## Ti7W5 [Cmmm]
PET-OMat-S (machine-learned potential) results
lowest zone-center optical phonon frequency (negative if imaginary): 63.04 1/cm

## BaSc4Ga5 [No. 123]
PET-OMAD-S (machine-learned potential) results
lowest zone-center optical phonon frequency (negative if imaginary): 56.71 1/cm